{"formula": "trigonal GaIn5Se5Te", "sg": "P3m1", "case": "neutral In vacancy defect (Vac_In) (site 1 of 5), simulation box of 36 atoms", "xc": "r2SCAN+rVV10", "remark": "doubtful: the moment doesn't fit the electron count, so bands are partly filled on this k-mesh", "net spin magnetization integrated over the cell [Bohr magnetons]": 0.750, "highest spin magnetic moment among all atomic sites [Bohr magnetons]": 0.103}
{"formula": "Cr2Ti3NbN6", "sg": "P3m1", "case": "Bi substituting for Nb, 1 in 4", "xc": "HSE", "net spin magnetization integrated over the cell [Bohr magnetons]": 17.08, "highest spin magnetic moment among all atomic sites [Bohr magnetons]": 2.600}
{"formula": "monoclinic Cr3Mn3O8", "sg": "C2/m", "case": "neutral Mn vacancy defect (Vac_Mn) (4-fold site), simulation box of 28 atoms", "xc": "vdW-DF-C09", "remark": "not the ground state", "net spin magnetization integrated over the cell [Bohr magnetons]": 38.92, "highest spin magnetic moment among all atomic sites [Bohr magnetons]": 4.471}
{"formula": "monoclinic Ca2LaNbO6", "sg": "Pc", "case": "Hf on the Nb site (Hf_Nb), 1-in-4 replacement", "xc": "r2SCAN+D3(BJ)", "net spin magnetization integrated over the cell [Bohr magnetons]": 1, "highest spin magnetic moment among all atomic sites [Bohr magnetons]": 0.163}
{"formula": "monoclinic Al2GeO9Ti2", "sg": "C2/m", "case": "neutral Li interstitial (Li_i), simulation box of 56 atoms", "xc": "r²SCAN", "remark": "doubtful: the cell isn't fully relaxed", "net spin magnetization integrated over the cell [Bohr magnetons]": 1, "highest spin magnetic moment among all atomic sites [Bohr magnetons]": 0.284}
{"formula": "orthorhombic AuO3Sc", "sg": "Cmmm", "case": "Co on the Au site (Co_Au) (site 2 of 2), 1-in-6 replacement", "xc": "GGA-PBEsol", "net spin magnetization integrated over the cell [Bohr magnetons]": 2, "highest spin magnetic moment among all atomic sites [Bohr magnetons]": 1.607}
{"formula": "tetragonal F6Li2V", "sg": "P4_2/mnm", "case": "neutral interstitial Li (Li_i), simulation box of 36 atoms", "xc": "r²SCAN", "net spin magnetization integrated over the cell [Bohr magnetons]": 5, "highest spin magnetic moment among all atomic sites [Bohr magnetons]": 1.044}
{"formula": "two-layer pseudowollastonite (CaSiO3)", "sg": "C2/c", "case": "Pt substituting for Si (site 1 of 2), 1 in 6", "xc": "r²SCAN", "net spin magnetization integrated over the cell [Bohr magnetons]": 2, "highest spin magnetic moment among all atomic sites [Bohr magnetons]": 0.734}
{"formula": "tetragonal H5PtRb3", "sg": "P4/mbm", "case": "neutral interstitial Rb (Rb_i), simulation box of 36 atoms", "xc": "vdW-DF-cx", "remark": "doubtful: the moment doesn't fit the electron count, so bands are partly filled on this k-mesh", "net spin magnetization integrated over the cell [Bohr magnetons]": 0.507, "highest spin magnetic moment among all atomic sites [Bohr magnetons]": 0.062}
{"formula": "tetragonal AgAuCl6Fr2", "sg": "I4/mmm", "case": "neutral Cl vacancy defect (Vac_Cl) (next to 1 Ag), simulation box of 30 atoms", "xc": "r2SCAN+rVV10", "remark": "doubtful", "net spin magnetization integrated over the cell [Bohr magnetons]": 0.096, "highest spin magnetic moment among all atomic sites [Bohr magnetons]": 0.044}
{"formula": "orthorhombic perovskite AlO3Sc", "case": "Br on the O site (Br_O) (site 1 of 2), 1-in-24 replacement", "xc": "r2SCAN+D3(BJ)-ATM", "net spin magnetization integrated over the cell [Bohr magnetons]": 1}
{"formula": "orthorhombic K2Li2Te4Zr", "sg": "C222", "case": "Nb on the Zr site (Nb_Zr), 1-in-4 replacement", "xc": "DFT-LDA", "net spin magnetization integrated over the cell [Bohr magnetons]": 1, "highest spin magnetic moment among all atomic sites [Bohr magnetons]": 0.658}